First-principles data

At the r²SCAN level, monoclinic LiKSi2O5 in P21 shows a bulk modulus of 46 GPa.